DFT results

HSE06 gives the (100) Nb2Pd surface (space group Fmmm, no. 69) (9.0 Å thick film) a computed band gap of 0.00 eV.
LDA gives copper substituting for nickel in MgNiSi (space group Pnma, no. 62) (substitution level 1/8) an electronic DOS in a window of about ±0.4 eV centered on the Fermi energy of 0.362 states/eV per atom.
PBEsol predicts that iodine substituting for tellurium (site 1 of 7) in W4STe7 (space group P3m1, no. 156) (substitution level 1/28) (remark: doubtful: it includes the strain energy of another functional's geometry) has a substitution energy E_sub of 0.65 eV.
PBEsol+D3(BJ) gives a neutral interstitial helium atom in UIrSi (space group Pnma, no. 62) (simulation box of 24 atoms) an electronic DOS in a window of about ±0.4 eV centered on the Fermi energy of 1.670 states/eV per atom, a spin polarization near EF of 46.79 % and a M_tot per cell of 9.56 μB.
PBEsol predicts that the (0001) hexagonal C40 TiSi2 surface (8.7 Å thick film) has a surface formation energy of 2.02 J/m².
HSE06 gives a neutral V-on-Nb antisite (next to 12 Nb, 1 Pt and 1 V) in Nb6VPt (space group I4/mmm) (32-atom cell, from the pure elements) (remark: doubtful: it includes the strain energy of another functional's geometry) a ΔEf of 0.16 eV.
HSE06 predicts that niobium substituting for hafnium in Ba3Hf2ZrO9 (space group P-3m1, no. 164) (substitution level 1/6) has a computed maximum bandgap in the neighbourhood of the Fermi energy of 3.589 eV, a computed ε(lowest unoccupied) − ε(highest occupied) of 0.714 eV, a M_tot per cell of 1 μB and a largest local magnetic moment (spin contribution) of 0.676 μB.
rSCAN gives Cs2AgCuBr3Cl3 (space group Fmm2, no. 42) (remark: doubtful: it includes the strain energy of another functional's geometry) a mixing energy relative to Cs2AgCuBr6 and Cs2AgCuCl6 in the I4/mmm structure of 2.228 meV per atom.
r²SCAN gives the (110) surface of TiRuRhZn (space group P4mm) (6.5 Å film) a mean NN distance of 2.547 Å, a vertical distance between the film's topmost and bottommost nuclei of 4.608 Å and a minimum distance between any two atoms of 2.520 Å.
r²SCAN gives cobalt substituting for copper in CaNi3CuB (space group P6/mmm, no. 191) (substitution level 1/6) a lattice parameter a of 5.057 Å, a c-axis lattice parameter of 6.757 Å, an avg. dopant–NN distance (6 neighbors) of 2.470 Å and a lattice volume change on a per-atom basis of -0.079 %.
PBEsol predicts that a neutral vacancy on the cesium sublattice (12-fold site) in Cs2CO3 (space group P21/c, no. 14) (simulation box of 24 atoms) has a largest local magnetic moment (spin contribution) of 0.077 μB.
BEEF-vdW gives sulfur substituting for antimony in InSb (space group P3m1, no. 156) (substitution level 1/18) (remark: doubtful) a substitution energy E_sub of -0.40 eV.
PBEsol predicts that TiPt12In3 (space group P4/mmm, no. 123) has an electronic DOS in a window of about ±0.4 eV centered on the Fermi energy of 0.573 states/eV per atom.
SevenNet-l3i5 (machine-learned potential) gives cadmium substituting for hafnium in HfNi2Si2 (space group I4/mmm, no. 139) (substitution level 1/5) a substitution energy E_sub of 2.58 eV.
r²SCAN predicts that Sc2Ti2BiSb (space group I4mm, no. 107) has an electronic DOS in a window of about ±0.4 eV centered on the Fermi energy of 1.054 states/eV per atom.
PBEsol predicts that zinc substituting for cobalt in RhCo8S8 (space group I4/mmm, no. 139) (substitution level 1/16) has a substitution energy E_sub of 1.29 eV.
PET-OMat-S (machine-learned potential) predicts that a neutral vacancy on the boron sublattice in Ti3Co5B2 (space group P4/mbm, no. 127) (relative to the pure elements, supercell of 40 atoms) has a ΔEf of 1.56 eV.
r²SCAN predicts that the (001) YP5 surface (space group P21/m, no. 11) (15.5 Å thick film) has a surface formation energy of 1.58 J/m².
rigid-ion Morse (force field) predicts that the (010) MgNd2TiO6 surface (space group P21/c, no. 14) (5.6 Å thick film) has a surface formation energy of 1.36 J/m².
PBEsol gives LiZr2N3 (space group P-3m1, no. 164) (remark: doubtful: it relaxed to a cell whose proportions differ from the given one's by over 8%) a computed band gap of 1.71 eV.
PBEsol predicts that the (101) La3W2N6 surface (space group I4/mmm, no. 139) (11.7 Å thick film) has an electronic DOS in a window of about ±0.2 eV centered on the Fermi energy of 0.250 states/eV per atom.
r²SCAN predicts that a (10-11)-cut slab of Pt2B (thickness ≈ 10 Å, Pd substituted for the outermost Pt) has an electronic DOS in a window of about ±0.2 eV centered on the Fermi energy of 0.320 states/eV per atom.
HSE06 gives the (11-20) SrAgBi surface (space group P63mc, no. 186) (7.3 Å thick film) a valence band maximum below the vacuum level of 3.99 eV.
r²SCAN predicts that Mn substituting for Ti in TiTaWRu (space group P4mm) (1 in 8) has an electronic DOS in a window of about ±0.4 eV centered on the Fermi energy of 0.579 states/eV per atom, a spin polarization near EF of 8.78 %, a M_tot per cell of 2.444 μB and a largest local magnetic moment (spin contribution) of 3.238 μB.